r2SCAN predicts that Cs2RbCa2VMo2O12 in Cc has a crystal density of 3.99 g/cc and an atomisation energy per atom of 5.41 eV per atom.

r2SCAN predicts that Pd3USe4 in Pm-3n has a crystal density of 8.42 g/cc, an energy relative to competing phases of -24 meV atom⁻¹, an atomisation energy per atom of 4.31 eV per atom and a N(E_F) of 0.29 per eV per atom.

r2SCAN+U gives TiOS in P213 a crystal density of 3.99 g/cc and an energy relative to competing phases of 106 meV atom⁻¹.

r2SCAN+rVV10 predicts that MgTe9 in C2 has a crystal density of 5.93 g/cc, an energy relative to competing phases of 32 meV atom⁻¹ and an atomisation energy per atom of 2.62 eV per atom.

r2SCAN+rVV10 predicts that Mo2C8O2NCl4 in Amm2 has a crystal density of 3.30 g/cc, an energy relative to competing phases of 74 meV atom⁻¹, an atomisation energy per atom of 5.92 eV per atom and a N(E_F) of 0.27 per eV per atom.

r2SCAN+rVV10 predicts that Pb4TeF6 in R-3m has a crystal density of 8.06 g/cc, an energy relative to competing phases of 56 meV atom⁻¹ and an atomisation energy per atom of 3.99 eV per atom.

r2SCAN+rVV10 gives sodium cadmium orthophosphate (NaCdPO4) in Pnma a crystal density of 4.35 g/cc, an energy relative to competing phases of -30 meV atom⁻¹ and an atomisation energy per atom of 4.73 eV per atom.

r2SCAN gives PtAu4 in R-3m a crystal density of 19.18 g/cc, an energy relative to competing phases of 10 meV atom⁻¹, an atomisation energy per atom of 3.83 eV per atom and a N(E_F) of 0.36 per eV per atom.

r2SCAN+rVV10 predicts that ordered AlSb0.5As0.5 in I-42d has a crystal density of 4.04 g/cc, an energy relative to competing phases of 18 meV atom⁻¹ and an atomisation energy per atom of 3.74 eV per atom.

r2SCAN gives BaCoN in Cmcm a crystal density of 5.42 g/cc and an atomisation energy per atom of 4.38 eV per atom.

r2SCAN predicts that lead hafnium oxide (PbHfO3) in R3c has a crystal density of 10.11 g/cc, an energy relative to competing phases of 18 meV atom⁻¹ and an atomisation energy per atom of 6.30 eV per atom.

r2SCAN+U+rVV10 predicts that MoOF3 in Cm has a crystal density of 4.52 g/cc and an energy relative to competing phases of 2 meV atom⁻¹.

r2SCAN gives Mg6HfN2 in P-3m1 a crystal density of 3.74 g/cc, an energy relative to competing phases of 79 meV atom⁻¹, an atomisation energy per atom of 3.58 eV per atom and a N(E_F) of 0.27 per eV per atom.

r2SCAN+U predicts that CaMn4O5 in R-3m has a crystal density of 4.92 g/cc and an energy relative to competing phases of 17 meV atom⁻¹.

r2SCAN gives Ni10Si3O16 in R-3m a crystal density of 5.70 g/cc, an energy relative to competing phases of -1 meV atom⁻¹ and an atomisation energy per atom of 5.40 eV per atom.

r2SCAN gives ThIrSb in Pnma a crystal density of 13.22 g/cc, an energy relative to competing phases of 67 meV atom⁻¹, an atomisation energy per atom of 6.19 eV per atom and a N(E_F) of 0.15 per eV per atom.